Calculated properties

Compound	Case	Functional	Remark	Zero-point energy difference (gas − solid) [kJ/mol]
solid Al2Ni(acac)4(OiPr)4	molecular crystal, space group Ccce, 2 formula units per primitive cell	rev-vdW-DF2	this method missed its lab check on differences between like compounds	-4.4